[HISS] C (space group No. 227), substitutional rhenium impurity (Re_C), spin state with total moment 2 μB for defect charge +1 and 1 μB for defect charge 0 (remark: this method missed its lab check): E(0/+1) - E_VBM = 1.93 eV, E_CBM - E(0/+1) = 4.09 eV
[HSE06 ΔSCF on r2SCAN+rVV10 geometries] clean α-Al₂O₃(0001), Cl atom (bonded to Al of the surface) of intact adsorbed SnCl4, surface coverage 0.73 nm⁻² (remark: its lab check passed, but had no case like this; partly dissociated, with a bond stretched by over 18%; at best metastable, as a reacted form is lower): binding energy E_b of the chlorine 2p3/2 level with respect to the vacuum level of the surface without adsorbates (calibrated to one measured line) = 203.80 eV
[r²SCAN] alpha-quartz GeO₂ (space group No. 152), interstitial iron atom (Feᵢ): iron Bader net charge at a total defect charge of +3 = 1.88 e, iron Bader net charge at a total defect charge of +2 = 1.45 e, iron Bader net charge at a total defect charge of +1 = 1.11 e
[HSE] monoclinic ZrO₂, carbon–magnesium defect pair (C_O–Mg_Zr), charge 0, spin 1, on the O site with 3 Zr at a mean 2.09 Å, about C1 symmetry, nucleus: Zr with 6 O at 2.11 to 2.20 Å and 1 C at 2.36 Å, 2.36 Å from the atom with the most spin (remark: the isotropic part is numerically unsure by about 3 MHz; the isotropic part lacks core polarization): isotropic component of the ⁹¹Zr hyperfine tensor = -32.5 MHz
[LAK + Landauer transport] NiAl bicrystal (CsCl structure type) with Al atoms replaced by W at its Σ9 (221)[1-10] symmetric tilt boundary, solute coverage 1.35 atoms/nm² (remark: the same calculation in r2SCAN missed its lab check on pure metals' clean boundaries; a lower structure may exist; may not be converged): solute contribution to the specific grain boundary resistance = 0.1 fΩ m², area-specific resistance = 1.28 fΩ m², electron reflection coefficient R (mean) = 57.5 %, Landauer conductance per unit cross-sectional area = 0.4502 ×10¹⁵ S/m²
[r²SCAN] interstitial Al in amorphous GeSe₂, Fermi level in the centre of the gap (remark: not checked against measurements; a learned potential made the glass; the cell was lower at charge 0, which isn't counted; the guest binds to a flaw of the glass in some cells): charge state with the lowest formation energy = 1 e
[r²SCAN] amorphous Ga₂O₃ (a-Ga₂O₃), O atom (bonded to 3 Ga; 3.53 Å from the defect) at interstitial H (charge -1; as a hydroxyl; nearest metals Ga at 2.5 Å, Ga at 2.5 Å, Ga at 2.7 Å, Ga at 2.9 Å and Ga at 3.1 Å) (remark: not checked against measurements; a learned potential made the glass; metals trap two of the electrons; without the cell's charged background, about 0.2 eV higher per unit of positive charge; with the core hole its sign may differ): initial-state O 1s core-level binding energy shift relative to the O average in the defect-free film = 0.70 eV, initial-state ΔBE(O 1s) vs. the same atom without the defect = 0.28 eV
[harmonic transition-state theory on optB88-vdW//rev-vdW-DF2] the reaction SiF* → F* + Si* on Si-terminated HfSi(210) (axes b < c < a) (remark: the same calculation in rev-vdW-DF2 missed its lab check on barriers): log10 of the forward rate constant in s⁻¹ at 200 °C = 11.1, log10 of the forward rate constant in s⁻¹ at 300 °C = 11.4, log10 of the forward rate constant in s⁻¹ at 400 °C = 11.6, base-10 logarithm of the per-site reverse rate constant in s⁻¹ at 300 °C and unit coverages = 5.9
[r2SCAN + transition-state theory] interstitial H in amorphous In-Sn-Zn-O with an In:Sn:Zn atomic ratio of 1:1:1 (remark: a learned potential made the glass; the activation energy is too high, to judge by measurements on In-Ga-Zn oxides): sample-to-sample spread (σ) of the diffusion activation energy E_a, q = +1, over 100–400 °C = 0.15 eV
[r²SCAN] InP (space group No. 216), substitutional Ge on the In site at the In core of a Lomer dislocation, Burgers vector 1/2⟨110⟩, line along ⟨110⟩, glide plane (001), core structure: 5/7 ring, one defect per 16.7 Å of line (remark: the crystal between the cell's cores is strongly sheared): shortest interatomic distance from Ge in the bulk crystal (charge state +1) = 2.38 Å, Löwdin partial charge of Ge in the bulk for the +1 charge state = 0.35 e
[PBEsol on r2SCAN geometries] W(110)/a-HfO₂/W(110) stack with 6.2 extra O atoms per nm², N on O's site (1.3 Å outside the electrode's outer plane; nearest its centre are N at 0.0 Å, W at 2.0 Å and W at 2.1 Å) in a stack (remark: atoms' shifts narrowly missed their lab check; one small model of the interface; the stack has a lower, rebuilt form): defect-induced initial-state O 1s core-level shift for one atom 2.9 Å from the defect center = -0.04 eV, defect-induced initial-state Hf 4f core-level shift for one atom 2.9 Å from the defect center = 0.01 eV, defect-induced initial-state O 1s core-level shift for one atom 3.1 Å from the defect center = 0.26 eV, defect-induced initial-state O 1s core-level shift for one atom 3.2 Å from the defect center = 0.17 eV, defect-induced initial-state W 4f core-level shift for one atom 3.2 Å from the defect center = 0.03 eV, defect-induced O 1s core-level binding energy shift (initial-state approximation, single atom at 3.5 Å from the defect centre, lower-valued of 2 groups there) = -0.07 eV
[B3LYP-D4/C-PCM with no outer waters] [Ru(HSO₄)(H₂O)₅]+ (solvent: water), octahedral, singlet, ligand bound by 1 sulfuryl O, protonated at sulfuryl O; ligand, in any protonation state: sulfate: d(Ru–O_sulfuryl) = 2.139 Å, length of the shortest Ru–OH₂ bond = 2.124 Å, longest Ru–OH2 bond length = 2.157 Å
[r2SCAN on r2SCAN+rVV10 geometries] Ir(111), with a quarter layer of O in fcc hollows (2×2), O atom (bonded to C, and to Ir of the surface) of intact adsorbed EtCOOH, coverage 0.98 per nm² (remark: at best metastable, as a reacted form is lower): Bader atomic charge q(O) in the electronic ground state = -1.17 e, q_Bader(O) with the core hole (hole charge included) = -0.72 e, adsorbate's uptake of Bader electrons in response to core ionisation (overstates the charge transfer) = 0.48
[HSE] ordered ZnSe₀.₂₅S₀.₇₅ (space group No. 215), interstitial nickel atom (Niᵢ), ordered alloy (remark: a lower state may be missing; less sure for a partly filled d or f shell; the host's gap may be too narrow; this method missed its lab check): E(+1/+2) - E_VBM = 0.43 eV, E_CBM - E(+1/+2) = 2.61 eV, E(0/+1) - E_VBM = 2.15 eV, E_CBM - E(0/+1) = 0.88 eV
[transition-state theory on HSE06-D3(BJ) on r2SCAN+rVV10 geometries] one Ar atom on free-standing monolayer 1H-WSe₂ with two Se vacancies, one in each face and as close as they can be (remark: not checked against measurements; bonds of the sheet break open; new bonds form within the sheet; rough, by a factor of ten or more; no tunnelling): base-10 logarithm of the membrane-crossing rate per opening in s⁻¹ from the gas phase at 1 bar and 25 °C = -79.8, base-10 logarithm of the membrane-crossing rate per opening in s⁻¹ from the gas phase at 1 bar and 400 °C = -31.9
[rev-vdW-DF2] elementary step Al(C₂H₅)₃* → Al(C₂H₅)₂* + C₂H₅* on Al₃Sc(111) (Al/Sc termination) precovered with 6.9 Cl per nm², periodic surface cell of 1.16 square nanometres (remark: the layer rearranges into a higher form than its reference, and a lower one may exist): Al-C separation at the saddle point for the dissociating bond = 2.81 Å, transition-state imaginary-mode wavenumber with immobile slab atoms, sign dropped = 67 cm-1, q_Bader(ads) at the TS = -0.45 e, ΔE_ZPE‡ for the forward reaction = 0.05 eV
[r²SCAN] amorphous Ga-Zn oxide (Ga:Zn = 2:1), Ga atom (bonded to 5 O; 3.54 Å from the defect) at interstitial H (charge -1; as H on metal; nearest metals Ga at 1.6 Å, Ga at 3.3 Å, Ga at 3.4 Å, Ga at 3.5 Å and Ga at 3.5 Å) (remark: such values missed their lab check; a learned potential made the glass; usually not the lowest form at this charge): ⁷¹Ga C_Q = -17.5 MHz, EFG asymmetry parameter η = 0.53
[r²SCAN] initially bare TiN(100), after adding 8.4 Cl per nm², one impact of a neutral 25 eV Ar atom, normal incidence, impact parameter 1.36 Å to Cl (2.2 Å above the top) and 1.01 Å to N (0.3 Å below the top), slab at 0 K (remark: not checked against measurements; one trajectory, not a mean): post-impact energy of the relaxed slab and all species leaving it, kinetic energy excluded, with respect to the original slab and the isolated projectile = 0.91 eV
[DD-r2SCAN] HfO₂ (space group No. 29), tungsten-for-hafnium substitution (W_Hf), spin state with total moment 2 μB for defect charge -2 and 1 μB for defect charge -3 (remark: one charge is never the lowest (negative U)): E(-3/-2) - E_VBM = 5.65 eV, E_CBM - E(-3/-2) = 1.22 eV
[ωB97M-V/C-PCM//B3LYP-D4] silicon oxidation by aqueous H₂O₂ in the cluster approximation (Si-Si bond of Si(SiH₃)(OH)₂-SiH₃), pathway other than the lowest located, oxidation via two or more elementary steps, 6 additional waters treated explicitly, 1 molar etchant (remark: this method missed its lab check): activation free energy at 25 °C (largest rise from the reactants or any earlier minimum) = 97.8 kJ mol⁻¹
[HSE06 (relaxed in HSE06)] O_i in a-In-Zn-O (In:Zn = 1:1), site mean (remark: a learned potential made the glass; not checked against measurements, and a related check on crystals missed; the RPA puts such levels lower in energy): E_CBM - E(-2/0) = 0.61 eV
[harmonic transition-state theory on optB88-vdW//rev-vdW-DF2] HCHO(ads) → HCO(ads) + H(ads) on Ru(0001) with 1.3 nm⁻² of preadsorbed hexafluoroacetylacetonate, 1.59 nm² cell, hfac: hexafluoroacetylacetonate (remark: the same calculation in rev-vdW-DF2 missed its lab check on clean surfaces' barriers; any barrier to entering the layer is left out): log10(reaction probability per collision from the gas) at 300 °C, site blocking by the layer ignored = 0.0
[rev-vdW-DF2 on r2SCAN+rVV10 geometries] amorphous La2Si2O7, reaction La-O + NH3 → La-NH2 + H-O of one molecule with one La-O bond, at one 2.36 Å bond picked for a low transition state, with the attacked La bonded to 7 O, and the leaving O to 3 La at angles of 109° and 110° to the bond (remark: not checked against measurements; a learned potential made the glass; other bonds change too; the search is unsure in glasses with a metal): pre-reactive complex energy relative to the separated reactants (free molecule and empty glass) = 0.14 eV
[r²SCAN] Ru self-diffusion along the coincidence interface of Ru(0001) with bcc Ta(110), 6:5 surface unit cells, twist angle 19.5°, in-plane strain in Ta of 0.2% and -1.8% (remark: this method missed its lab check; an idealized interface; metastable, as the host can rebuild around the defect): vacancy formation energy of Ru = 1.97 eV